Calculated properties

OH-terminated amorphous SiO2 (4.1 OH nm⁻²), RuO4 adsorbed on a full inhibitor layer of methanesulfonic acid (bound by MeSO3H + OH* → CH3SO3* + H2O; 3.4 per nm²), less one molecule per cell,, A = 1.45 nm², P = 10 Pa
functional: transition-state theory on ωB97M-V//r2SCAN+rVV10
remark: not checked against measurements; one patch of a glass that a learned potential made; the slab has a lower form; with estimated vibrations
log10 of the equilibrium fractional coverage by the intact molecule at 250 °C, ignoring reactions: -6.6

bare W(110) slab, Mo(C6H6)2 adsorbed on a full inhibitor layer of butanethiol (bound by BuSH → C4H9* + S* + ½ H2; 2.7 per nm²), A = 1.48 nm², P = 10 Pa
functional: transition-state theory on rev-vdW-DF2//r2SCAN+rVV10
remark: not checked against measurements; a structure isn't fully relaxed; with estimated vibrations
log10 of the equilibrium fractional coverage by the intact molecule at 250 °C, ignoring reactions: -6.8

amorphous Si3N4 with 4.3 NH2 and 4.3 NH per nm², H2O adsorbed on a full inhibitor layer of CF3COOH (bound by CF3COOH + NH2* → C2O2F3* + NH3; 3.4 per nm²), 1.16 nm² cell, gas at 10 Pa
functional: transition-state theory on HSE06-D3(BJ)//r2SCAN+rVV10
remark: r2SCAN+rVV10 missed its lab check on layers' densities and losses; one patch of a glass that a learned potential made; the slab has a lower form
log10 of the equilibrium fractional coverage by the intact molecule at 250 °C, ignoring reactions: -6.0

bare Ru(0001) slab, dicarbonyl(cyclopentadienyl)(ethyl)ruthenium adsorbed on a full inhibitor layer of (dimethylamino)trimethylsilane (bound by SiMe3(NMe2) → SiC5H14N* + ½ H2; 1.9 per nm²), less one molecule per cell,, A = 1.57 nm², P = 10 Pa
functional: transition-state theory on r2SCAN+rVV10
remark: not checked against measurements; with estimated vibrations
log10 of the equilibrium fractional coverage by the intact molecule at 250 °C, ignoring reactions: 0.0